Task: estimate the r2SCAN+SOC result for WSbS5 (C2/c).
Answer: density of electronic states g(E) within roughly 0.4 eV on either side of the Fermi level 0.356 states/eV per atom

Q: What does r2SCAN+rVV10 give for TaMo2PtSe8 (P2/m)?
A: The density of electronic states g(E) within roughly 0.4 eV on either side of the Fermi level is 0.573 states/eV per atom.

Task: estimate the hybrid DFT (HSE06) result for Cu3AsSe4 (Amm2).
Answer: density of electronic states g(E) within roughly 0.4 eV on either side of the Fermi level 0.389 states/eV per atom

Q: What does vdW-DF-cx give for La8IrRuZn6 (Cmmm)?
A: The density of electronic states g(E) within roughly 0.4 eV on either side of the Fermi level is 0.781 states/eV per atom.

Task: estimate the GFN1-xTB (tight binding) result for Si7C5Ge2 (R3m).
Answer: density of electronic states g(E) within roughly 0.4 eV on either side of the Fermi level 0.291 states/eV per atom

Q: What does optB86b-vdW give for MnGaSn (I4/mmm) (spins alternating (100) planes)?
A: The density of electronic states g(E) within roughly 0.4 eV on either side of the Fermi level is 0.664 states/eV per atom and the maximum local spin moment is 2.648 μ_B.

Task: estimate the DFT-LDA result for IrCr2BiO8 (Cmmm).
Answer: density of electronic states g(E) within roughly 0.4 eV on either side of the Fermi level 0.377 states/eV per atom, spin polarisation near the Fermi level 50.94 % and maximum local spin moment 2.229 μ_B

Q: What does DFT (r2SCAN) give for Zr4TiTaN6 (Amm2) (+2% biaxial strain in the (100) plane, other dimensions held)?
A: The density of electronic states g(E) within roughly 0.4 eV on either side of the Fermi level is 0.328 states/eV per atom, the strain energy per atom is 17.78 meV/atom and the mean in-plane stress σ_∥ (positive = tensile) is 12.32 GPa.

Task: estimate the DFT-LDA result for VPtAl (P63/mmc) (spins ferromagnetic).
Answer: density of electronic states g(E) within roughly 0.4 eV on either side of the Fermi level 1.042 states/eV per atom

Q: What does hybrid DFT (HSE06) give for YScZnIn (P4/nmm)?
A: The density of electronic states g(E) within roughly 0.4 eV on either side of the Fermi level is 0.485 states/eV per atom.

Q: What does hybrid DFT (HSE06) give for TaPtSi (Pnma) (+0.75% biaxial strain in the (001) plane)?
A: The density of electronic states g(E) within roughly 0.4 eV on either side of the Fermi level is 0.389 states/eV per atom, the strain energy per atom is 1.726 meV/atom and the mean in-plane stress σ_∥ (positive = tensile) is 2.590 GPa.

Task: estimate the BEEF-vdW result for La3Ni2O6 (I4/mmm) (at 8 GPa).
Answer: density of electronic states g(E) within roughly 0.4 eV on either side of the Fermi level 0.391 states/eV per atom